Crystal & System & Functional & Remark & Reaction threshold energy from thermochemistry at 0 K [eV] \\
\hline
gas-phase EI fragmentation pathway Ru(C6H6)(C4H6) + e⁻ → [Ru(C4H6)]⁺ + C6H6 + 2e⁻ & ligand: butadiene & PBE0-D3(BJ)//ωB97X-D3(BJ) & not checked against measurements & 9.28 \\
the gas-phase dissociative electron attachment e⁻ + Al(OH) → Al⁻ + OH & - & ωB97M-V//ωB97X-D3(BJ) & not checked against measurements & 5.36 \\
dissociative attachment (e + TiH → Ti⁻ + H, gas phase) & - & B2GP-PLYP-D3(BJ)//ωB97X-D3(BJ) & not checked against measurements & 2.21 \\
formation of the AsF⁺/Cl⁻ ion pair in electron collisions with free AsFCl molecules & - & B2GP-PLYP-D3(BJ)//ωB97X-D3(BJ) & not checked against measurements & 9.02 \\
gas-phase dissociative ionization e⁻ + Nb(NtBu)(NEt2) → Nb(NtBu)⁺ + NEt2 + 2 e⁻ & - & r²SCAN-D4//ωB97X-D3(BJ) & not checked against measurements; a ground state's spin is unsure & 9.63 \\
gas-phase dissociative attachment (e + MoCl(OH) → OH + MoCl⁻) & - & PBE0-D3(BJ)//ωB97X-D3(BJ) & not checked against measurements; a ground state's spin is unsure & 2.79 \\
gas-phase DEA reaction Si(O)H + e⁻ → SiH⁻ + O & - & PBE0-D3(BJ)//ωB97X-D3(BJ) & not checked against measurements & 4.55 \\
gas-phase dissociative ionization e⁻ + SiCl3(dmae) → SiCl2(dmae) + Cl⁺ + 2 e⁻ & dmae: 2-dimethylaminoethoxo & B2GP-PLYP-D3(BJ)//ωB97X-D3(BJ) & not checked against measurements & 17.36 \\
ionizing collision of an electron with a free PbCl4 molecule producing PbCl3 + Cl⁺ + 2e & - & ωB97M-V//ωB97X-D3(BJ) & not checked against measurements & 15.57 \\
dissociative electron ionisation of an isolated PtOF2 molecule into PtOF⁺, atomic fluorine and 2 outgoing electrons & - & CCSD(T)//ωB97X-D3(BJ) & not checked against measurements; spin-contaminated & 13.50 \\
the gas-phase dissociative electron attachment e⁻ + GaMe2(AsH3) → GaMe(AsH3)⁻ + CH3 & - & ωB97M-V//ωB97X-D3(BJ) & not checked against measurements & 1.53 \\
production of SH⁻ plus Mg(SH) by dissociative attachment of a free electron to vapor-phase Mg(SH)2 & - & B2GP-PLYP-D3(BJ)//ωB97X-D3(BJ) & not checked against measurements & 1.30 \\
gas-phase DEA reaction Si(SiH3)F + e⁻ → Si(SiH3)⁻ + F & - & CCSD(T)//ωB97X-D3(BJ) & not checked against measurements & 4.21 \\
loss of F⁻ from NbF3Cl2 on gas-phase electron attachment to leave neutral NbF2Cl2 & - & B2GP-PLYP-D3(BJ)//ωB97X-D3(BJ) & not checked against measurements & 1.54 \\
gas-phase dissociative electron attachment e⁻ + MoO2Cl(NMe2) → MoO2(NMe2)⁻ + Cl & - & B2GP-PLYP-D3(BJ)//ωB97X-D3(BJ) & not checked against measurements & 3.07 \\
ionizing collision of an electron with a free BClI molecule producing BI + Cl⁺ + 2e & - & B2GP-PLYP-D3(BJ)//ωB97X-D3(BJ) & not checked against measurements & 16.67 \\
gas-phase dissociative electron attachment e⁻ + RhCp(CO)(PMe3) → RhCp(PMe3)⁻ + CO & - & ωB97M-V//ωB97X-D3(BJ) & not checked against measurements; far from the other functionals & 1.64 \\
gas-phase dissociative electron attachment e⁻ + Rh(cod) → Rh⁻ + cod & cod: 1,5-cyclooctadiene & B2GP-PLYP-D3(BJ)//ωB97X-D3(BJ) & not checked against measurements; an atom's spin-orbit lowering may be too small & 2.15 \\
dissociative electron ionisation of an isolated HfFCl2 molecule into HfCl2⁺, atomic fluorine and 2 outgoing electrons & - & r²SCAN-D4//ωB97X-D3(BJ) & not checked against measurements & 14.36 \\
dissociative electron ionisation of an isolated HfCl4(C2H4) molecule into HfCl3(C2H4)⁺, atomic chlorine and 2 outgoing electrons & - & r²SCAN-D4//ωB97X-D3(BJ) & not checked against measurements & 11.24 \\
gas-phase DEA reaction LuBr3 + e⁻ → LuBr2⁻ + Br & - & PBE0-D3(BJ)//ωB97X-D3(BJ) & not checked against measurements & 2.78 \\
dissociative electron ionisation of an isolated RuF5 molecule into RuF4⁺, atomic fluorine and 2 outgoing electrons & - & CCSD(T)//ωB97X-D3(BJ) & not checked against measurements; some of this molecule's thresholds have a large triples correction; a ground state's spin is unsure & 14.24 \\
gas-phase dissociative ionization e⁻ + ZnMe(OMe) → ZnMe⁺ + OCH3 + 2 e⁻ & - & CCSD(T)//ωB97X-D3(BJ) & not checked against measurements & 11.13 \\
gas-phase ion-pair formation e⁻ + NbMe3 → NbMe2⁺ + CH3⁻ + e⁻ & - & CCSD(T)//ωB97X-D3(BJ) & not checked against measurements & 9.44 \\
gas-phase dissociative ionization e⁻ + InMeF(dmp) → InMeF + dmp⁺ (rearranged) + 2 e⁻ & dmp: 3-dimethylaminopropyl & r²SCAN-D4//ωB97X-D3(BJ) & not checked against measurements & 8.16 \\
the gas-phase ion-pair formation e⁻ + OsI → Os⁺ + I⁻ + e⁻ & - & ωB97M-V//ωB97X-D3(BJ) & not checked against measurements; includes a large, rough spin-orbit shift & 7.94 \\
the gas-phase dissociative electron attachment e⁻ + NbFCl2 → NbCl2 + F⁻ & - & r²SCAN-D4//ωB97X-D3(BJ) & not checked against measurements & 2.60 \\
dissociative electron attachment to gas-phase GaH3(OH2) giving GaH2(OH2)⁻ (a weakly bound complex of fragments) + H & - & ωB97M-V//ωB97X-D3(BJ) & not checked against measurements & 2.17 \\
formation of the RhBr2⁺/Cl⁻ ion pair in electron collisions with free RhClBr2 molecules & - & CCSD(T)//ωB97X-D3(BJ) & not checked against measurements; a ground state's spin is unsure & 8.24 \\
gas-phase EI fragmentation pathway TiCl3(NH3) + e⁻ → [TiCl3]⁺ + NH3 + 2e⁻ & - & CCSD(T)//ωB97X-D3(BJ) & not checked against measurements; some of this molecule's thresholds have a large triples correction & 10.16 \\
loss of H⁻ from AlH2(NCO) on gas-phase electron attachment to leave neutral AlH(NCO) & - & B2GP-PLYP-D3(BJ)//ωB97X-D3(BJ) & not checked against measurements & 3.01 \\
dipolar dissociation (DD) channel e⁻ + HNCO → [NH]⁻ + [CO]⁺ + e⁻ (gas phase) & parent molecule: isocyanic acid & r²SCAN-D4//ωB97X-D3(BJ) & not checked against measurements & 17.60 \\